Relaxed structures from a DFT study of interstitial C near the interface of SiO2 on the polar faces of 4H-SiC (model 3)

They can include metastable forms and reference structures, such as a clean host or a free molecule. Learned potentials proposed many of the starting structures, and made any amorphous part.

A periodic cell (C183H16O124Si238), relaxed in HSE06:
561
Lattice="10.6704 11.089 0 -11.524 11.089 0 -0.2774 0.1456 26.3739" pbc="T T T"
C 4.11 4.487 0.617
C 3.275 7.474 0.596
C 3.691 15.589 0.605
C 2.841 18.581 0.594
C -0.974 3.01 0.738
C 5.506 9.637 0.689
C -5.595 9.653 0.684
C -0.392 11.143 0.749
C -3.493 11.881 0.671
C 7.599 11.874 0.683
C -6.501 12.613 0.712
C 4.598 12.614 0.704
C 1.526 13.272 0.748
C -1.398 14.105 0.734
C -4.4 14.85 0.691
C 6.705 14.854 0.676
C 0.032 0.053 0.76
C 1.951 2.181 0.758
C 1.148 5.218 0.751
C -1.807 5.966 0.798
C -4.79 6.713 0.763
C 6.306 6.704 0.774
C 0.33 8.171 0.793
C -2.59 8.978 0.819
C 8.509 8.977 0.819
C -8.692 10.413 0.842
C 2.41 10.41 0.833
C 0.724 16.312 0.75
C -2.232 17.057 0.795
C -0.098 19.262 0.802
Si -7.817 13.835 1.25
Si 3.283 13.843 1.236
Si 0.72 3.495 1.343
Si -2.254 4.241 1.326
Si 2.859 5.734 1.274
Si -6.091 7.946 1.302
Si 5.008 7.935 1.313
Si -6.917 10.886 1.292
Si 4.185 10.882 1.284
Si -1.755 12.356 1.276
Si 9.338 12.351 1.285
Si -4.793 13.114 1.318
Si 6.305 13.117 1.313
Si 0.297 14.589 1.341
Si -2.682 15.332 1.326
Si -5.686 16.067 1.314
Si 5.418 16.072 1.303
Si 2.435 16.833 1.268
Si -0.111 6.454 1.37
Si -3.074 7.204 1.353
Si 2.027 8.656 1.371
Si -0.872 9.445 1.407
Si -3.925 10.185 1.366
Si 7.172 10.179 1.374
Si -0.537 17.545 1.374
Si -3.5 18.291 1.353
Si 1.596 19.75 1.383
Si -1.3 20.534 1.417
Si -9.905 11.633 1.632
Si 1.197 11.634 1.621
C 0.741 3.495 3.232
C -2.249 4.234 3.217
C 2.88 5.726 3.181
C -3.087 7.214 3.233
C -6.092 7.942 3.198
C 5.006 7.938 3.204
C -3.936 10.163 3.237
C 7.163 10.16 3.243
C -6.934 10.887 3.204
C 4.166 10.887 3.197
C -1.799 12.366 3.197
C 9.297 12.363 3.206
C -4.801 13.108 3.204
C 6.296 13.111 3.201
C -7.806 13.846 3.171
C 3.292 13.851 3.163
C 0.317 14.589 3.231
C -2.674 15.326 3.218
C -5.671 16.066 3.2
C 5.428 16.068 3.193
C 2.455 16.82 3.179
C -3.511 18.303 3.235
C -0.103 6.457 3.251
C 2.037 8.664 3.256
C -0.924 9.426 3.281
C -0.528 17.547 3.256
C 1.608 19.755 3.267
C -1.352 20.514 3.291
C -9.915 11.63 3.42
C 1.184 11.633 3.41
Si 2.452 3.996 3.826
Si -3.527 5.473 3.837
Si 4.579 6.213 3.832
Si -4.379 8.432 3.846
Si 6.721 8.431 3.849
Si -5.228 11.385 3.848
Si 5.872 11.386 3.846
Si -3.089 13.598 3.836
Si 8.006 13.597 3.839
Si -6.093 14.342 3.823
Si 5.005 14.344 3.819
Si 2.029 15.09 3.827
Si -3.953 16.563 3.84
Si 4.154 17.304 3.83
Si 0.304 1.791 3.91
Si -0.539 4.732 3.856
Si 1.606 6.942 3.864
Si -1.377 7.695 3.873
Si -7.358 9.168 3.863
Si 3.739 9.168 3.857
Si 0.765 9.885 3.937
Si -2.223 10.654 3.865
Si 8.874 10.651 3.878
Si -8.185 12.135 3.89
Si 2.916 12.138 3.882
Si -0.121 12.884 3.901
Si -0.963 15.824 3.861
Si 1.18 18.032 3.872
Si -1.802 18.784 3.883
Si 0.336 20.973 3.95
C 2.457 3.992 5.724
C -0.531 4.733 5.745
C -3.524 5.474 5.732
C 4.584 6.215 5.725
C -4.379 8.428 5.739
C 6.723 8.428 5.738
C 3.738 9.173 5.75
C -5.227 11.383 5.739
C 5.874 11.383 5.737
C -3.091 13.601 5.733
C 8.005 13.599 5.737
C -6.086 14.344 5.721
C 5.012 14.343 5.72
C 2.034 15.087 5.731
C -3.95 16.564 5.734
C 4.158 17.304 5.726
C 0.315 1.785 5.787
C 1.607 6.948 5.753
C -1.382 7.694 5.76
C -7.36 9.172 5.755
C 0.757 9.901 5.808
C 8.864 10.646 5.768
C -2.236 10.651 5.752
C -8.198 12.132 5.773
C 2.901 12.134 5.766
C -0.113 12.879 5.777
C -0.954 15.827 5.753
C 1.183 18.037 5.762
C -1.807 18.782 5.771
C 0.331 20.988 5.82
Si -4.803 13.111 6.348
Si -5.662 16.073 6.349
Si 5.436 16.07 6.349
Si 0.753 3.51 6.38
Si -2.238 4.24 6.354
Si 2.883 5.711 6.355
Si -0.101 6.456 6.367
Si -3.093 7.199 6.362
Si -6.085 7.934 6.367
Si 5.018 7.937 6.359
Si 2.039 8.668 6.394
Si -0.963 9.42 6.39
Si -3.944 10.149 6.365
Si 7.153 10.147 6.373
Si -6.928 10.892 6.38
Si 4.175 10.894 6.373
Si -9.916 11.64 6.403
Si 1.178 11.646 6.386
Si -1.815 12.374 6.377
Si 9.281 12.372 6.385
Si 6.293 13.11 6.352
Si -7.786 13.861 6.367
Si 3.312 13.86 6.37
Si 0.329 14.602 6.382
Si -2.663 15.331 6.355
Si 2.46 16.807 6.373
Si -0.523 17.552 6.386
Si -3.519 18.288 6.369
Si 1.613 19.756 6.407
Si -1.384 20.502 6.413
C -2.229 4.245 8.235
C 2.879 5.706 8.235
C -0.098 6.46 8.249
C -3.085 7.201 8.245
C 5.021 7.935 8.239
C -4.805 13.108 8.229
C 6.291 13.105 8.236
C -7.792 13.859 8.247
C -2.654 15.336 8.234
C -5.664 16.076 8.236
C 5.435 16.07 8.236
C 0.759 3.511 8.269
C -6.087 7.931 8.254
C 2.034 8.671 8.286
C -0.966 9.428 8.271
C -3.943 10.141 8.252
C 7.151 10.137 8.262
C -6.935 10.891 8.259
C 4.171 10.893 8.251
C -9.92 11.642 8.293
C 1.169 11.651 8.273
C -1.81 12.369 8.252
C 9.285 12.368 8.259
C 3.305 13.856 8.254
C 0.335 14.6 8.272
C 2.458 16.809 8.262
C -0.516 17.563 8.272
C -3.511 18.291 8.251
C 1.609 19.761 8.292
C -1.381 20.507 8.3
Si -4.371 14.844 8.832
Si 6.729 14.837 8.839
Si 2.04 2.282 8.914
Si -0.953 3.003 8.871
Si 4.151 4.486 8.885
Si 1.18 5.237 8.897
Si -1.801 5.974 8.873
Si -4.79 6.709 8.862
Si 6.308 6.714 8.874
Si 3.33 7.408 8.859
Si 0.293 8.185 8.877
Si -2.658 8.915 8.91
Si -5.654 9.656 8.876
Si 5.439 9.654 8.896
Si -8.64 10.4 8.908
Si 2.461 10.429 8.865
Si -0.537 11.147 8.917
Si 10.561 11.145 8.925
Si -3.517 11.872 8.856
Si 7.577 11.867 8.866
Si -6.522 12.624 8.867
Si 4.576 12.621 8.883
Si 1.611 13.369 8.922
Si -1.378 14.092 8.869
Si 3.725 15.573 8.889
Si 0.754 16.327 8.907
Si -2.223 17.068 8.874
Si 2.88 18.525 8.915
Si -0.097 19.284 8.938
Si -3.083 20.004 8.922
C -0.948 2.996 10.749
C -3.931 3.751 10.705
C -4.779 6.713 10.738
C 3.331 7.383 10.736
C 2.453 10.45 10.743
C -3.521 11.861 10.728
C 7.572 11.854 10.736
C -6.532 12.626 10.748
C -1.375 14.081 10.746
C -4.367 14.849 10.694
C -0.113 0.067 10.83
C 4.141 4.49 10.783
C 1.176 5.245 10.801
C -1.778 5.982 10.761
C 0.285 8.198 10.766
C -2.643 8.907 10.825
C -5.656 9.65 10.758
C 5.432 9.647 10.791
C -8.641 10.407 10.796
C -0.545 11.155 10.833
C 4.565 12.613 10.77
C -9.478 13.381 10.82
C 1.614 13.369 10.839
C 3.718 15.571 10.782
C 0.752 16.33 10.802
C -2.202 17.072 10.753
C -5.212 17.814 10.753
C 2.873 18.521 10.819
C -3.07 19.996 10.832
C -0.088 19.3 10.853
Si 2.036 8.671 11.132
Si -2.211 4.25 11.315
Si -5.222 4.983 11.301
Si -4.804 13.115 11.271
Si 6.292 13.104 11.291
Si -2.644 15.338 11.296
Si -5.655 16.085 11.307
Si 0.74 3.521 11.403
Si -0.081 6.487 11.442
Si -3.074 7.16 11.426
Si -6.074 7.918 11.377
Si 5.005 7.927 11.432
Si -3.946 10.14 11.373
Si 7.151 10.136 11.402
Si -6.927 10.893 11.378
Si 4.161 10.875 11.438
Si -9.915 11.649 11.422
Si -1.858 12.386 11.423
Si 9.238 12.384 11.414
Si 0.311 14.608 11.406
Si -3.498 18.246 11.426
Si 2.866 5.708 11.471
Si -9.045 8.699 11.476
Si -0.945 9.442 11.497
Si 1.168 11.637 11.452
Si -7.764 13.871 11.465
Si 3.333 13.86 11.48
Si 2.447 16.792 11.464
Si -0.509 17.569 11.451
Si -1.372 20.529 11.503
C 2.504 8.829 12.807
C -2.168 4.276 13.145
C -5.237 4.993 13.115
C -4.808 13.093 13.079
C 6.301 13.096 13.101
C -2.614 15.347 13.114
C -5.673 16.085 13.124
C -6.068 7.887 13.249
C -3.965 10.116 13.245
C 0.718 3.535 13.285
C 5.065 7.876 13.326
C 7.154 10.114 13.28
C -6.908 10.892 13.258
C 4.209 10.919 13.336
C -9.909 11.686 13.299
C 9.191 12.406 13.326
C 0.283 14.623 13.284
C -3.468 18.19 13.337
C -0.05 6.528 13.37
C -3.07 7.115 13.351
C -9.008 8.733 13.405
C 1.169 11.657 13.355
C -1.91 12.402 13.354
C -7.726 13.884 13.447
C 2.442 16.779 13.415
C -0.475 17.586 13.367
C 2.858 5.714 13.46
C -0.954 9.47 13.473
C 3.363 13.878 13.469
C -1.355 20.558 13.455
Si 0.247 1.801 13.807
Si -4.36 8.357 13.826
Si -5.205 11.43 13.753
Si 5.921 11.438 13.816
Si -3.241 13.754 13.842
Si 4.206 17.235 13.849
Si -2.802 2.67 13.852
Si -0.558 4.787 13.897
Si -3.558 5.277 13.872
Si 4.645 6.154 13.896
Si 6.788 8.339 13.861
Si -7.239 9.169 13.943
Si -8.162 12.123 13.904
Si -0.187 12.909 13.851
Si -5.87 14.398 13.878
Si 5.227 14.399 13.888
Si -1.015 15.868 13.875
Si -3.98 16.36 13.861
Si 2.39 3.919 14.05
Si -1.392 7.698 14.007
Si -10.28 10.001 14.047
Si -2.339 10.675 13.979
Si 8.805 10.678 13.979
Si 2.929 12.116 13.96
Si 1.962 15.031 14.03
Si 1.234 18.101 14.017
Si -1.793 18.781 13.994
C 2.089 8.798 14.123
Si 3.93 9.193 14.095
Si 1.601 6.931 14.203
Si 0.685 10.065 14.265
C -3.924 3.748 15.098
C -4.353 14.824 15.085
O 0.102 1.824 15.414
O -5.085 11.646 15.368
O 6.108 11.66 15.429
O -0.75 4.919 15.544
O 4.834 5.939 15.51
H -1.4 7.666 15.489
O -4.393 8.25 15.45
O 6.896 8.205 15.483
O -8.102 11.942 15.526
O -0.327 13.035 15.462
O -1.356 15.968 15.5
O 4.409 17.029 15.461
H -1.802 18.758 15.474
O -6.865 9.149 15.572
O -2.652 10.682 15.613
O 8.557 10.731 15.617
O 2.927 11.925 15.582
O 1.373 18.321 15.649
O 2.029 3.617 15.679
O 4.513 9.218 15.685
O -10.062 10.239 15.691
O 1.61 14.813 15.664
O 1.651 6.892 15.833
O 0.765 10.453 15.876
H -3.918 3.743 16.182
H -4.346 14.817 16.169
Si -4 11.102 16.431
Si 0.986 2.608 16.5
Si -5.55 8.741 16.471
Si 5.791 8.725 16.544
Si 7.23 11.133 16.469
Si 0.574 13.846 16.524
Si -9.116 11.252 16.578
Si 1.876 11.367 16.674
Si -0.519 4.851 17.149
Si 4.819 6.054 17.11
Si -1.051 16.057 17.084
Si 4.258 17.138 17.056
Si 1.43 17.893 17.208
O -4.8 9.945 17.255
O 6.553 9.925 17.323
O -9.831 12.514 17.324
Si 1.895 6.623 17.404
O -3.636 12.292 17.438
O 1.288 12.702 17.394
O -0.098 3.323 17.464
O -5.895 7.531 17.483
O 5.438 7.494 17.532
O 7.567 12.331 17.48
O -0.45 14.617 17.505
O 2.723 16.983 17.478
O 0.116 17.062 17.451
O 3.319 5.947 17.652
O 0.74 5.61 17.789
O -8.354 10.542 17.799
O -5.926 15.904 17.774
O 5.045 15.946 17.783
O 2.605 10.579 17.859
O -1.724 5.544 17.985
O -2.221 16.653 18.036
O 1.41 18.972 18.413
O 1.777 7.819 18.481
Si -3.9 12.723 18.948
Si 7.203 12.787 18.963
O 6.591 14.28 18.988
O -4.421 14.247 19.052
Si -5.732 15.18 19.203
Si 5.268 15.184 19.187
Si -1.492 6.265 19.444
Si -8.485 10.551 19.413
O -1.001 18.787 19.433
O -0.624 7.648 19.476
Si 2.529 10.542 19.47
Si -1.906 17.427 19.455
O 4.017 14.245 19.604
O -7.001 14.271 19.631
O -4.99 11.758 19.671
O 6.138 11.785 19.678
O -2.494 12.585 19.739
Si 0.502 19.342 19.716
Si 0.874 8.207 19.779
O -9.91 9.86 19.834
O 8.578 12.765 19.816
O -7.24 9.631 19.913
O 3.806 9.638 19.913
O 1.128 9.813 19.903
O -2.963 6.65 19.962
O -8.419 12.047 20.044
O -3.348 17.867 20.01
O 2.59 12.032 20.116
O -5.158 5.209 20.328
O -5.487 16.322 20.314
O -0.742 5.149 20.36
O -1.141 16.332 20.387
O -5.223 7.857 20.533
O 5.835 7.877 20.509
Si -4.343 6.527 20.777
Si -7.64 13.282 20.753
Si 3.404 13.279 20.762
Si -4.752 17.681 20.774
Si -6.308 8.946 21.041
Si 4.749 8.954 21.034
O 1.318 7.603 21.224
O 0.949 18.743 21.165
Si -5.222 11.692 21.284
Si 5.856 11.703 21.282
Si -2.424 12.709 21.342
Si 8.618 12.807 21.422
O 4.603 12.646 21.647
O -5.488 10.165 21.742
O 5.569 10.175 21.729
O -6.469 12.636 21.668
O -8.57 14.152 21.742
O -1.999 14.198 21.725
Si -0.743 4.502 21.836
O 2.507 14.174 21.756
Si -1.168 15.565 21.806
O -1.694 3.204 21.9
O -3.889 12.326 21.946
O 3.778 8.163 22.044
O -1.391 11.662 21.991
O 9.69 11.77 22.027
O 7.168 12.334 21.989
O 2.814 5.706 22.101
O -7.283 8.172 22.058
O 2.385 16.825 22.098
O -3.97 6.324 22.344
Si 2.463 7.274 22.32
Si 2.05 18.398 22.301
O 0.712 4.145 22.403
O 0.283 15.287 22.429
O -4.42 17.511 22.351
Si 2.309 4.256 22.612
Si 1.882 15.38 22.621
O -1.415 5.594 22.802
O -1.963 16.5 22.829
O -2.303 9.566 23.276
O 8.737 9.666 23.281
Si -2.839 5.957 23.426
Si -1.587 11.009 23.447
Si -3.308 17.093 23.432
Si 9.493 11.085 23.467
O 2.034 7.572 23.888
O 1.593 18.712 23.862
O -11.232 11.046 24.133
O -0.122 11.032 24.124
O 2.689 4.183 24.201
O 2.29 15.303 24.202
O -2.798 18.381 24.246
O -2.52 7.23 24.345
Si -3.046 8.722 24.438
O -2.518 11.851 24.449
Si -3.437 19.824 24.43
O -3.286 4.823 24.458
O -4.653 8.685 24.516
O 8.593 11.948 24.485
O -3.902 16.118 24.546
O 6.486 8.584 24.561
O -6.292 15.108 24.646
O 4.864 15.273 24.609
O -7.145 9.137 24.703
O 3.992 9.066 24.699
O 5.981 11.058 24.678
O -5.182 11.166 24.694
O 6.626 13.479 24.688
O -4.271 13.569 24.667
O 4.093 6.364 24.775
O 3.645 17.519 24.771
Si 3.9 4.784 25.12
Si 3.192 7.696 25.068
Si -7.933 7.754 25.059
Si 3.492 15.935 25.111
Si 5.407 9.638 25.213
Si -5.726 9.716 25.202
Si -3.929 12.098 25.191
Si 7.151 12.068 25.207
Si -4.79 14.969 25.217
Si 6.328 14.954 25.195
Si -10.706 11.486 25.583
Si 0.397 11.486 25.572
O 1.363 1.965 25.733
O 0.935 13.057 25.722
O -2.544 9.394 25.809
O 8.566 9.407 25.811
O -9.361 10.553 25.809
O 1.747 10.558 25.8
H -1.218 3.177 26.014
H 0.819 5.355 26.027
H -5.049 6.864 26.042
H -6.775 12.742 25.988
H 4.331 12.742 25.98
H -1.642 14.275 26.01
H 0.391 16.452 26.027
H -2.056 6.128 26.084
H 6.049 6.847 26.054
H 0.051 8.327 26.07
H -2.478 17.223 26.079
H -0.376 19.421 26.079
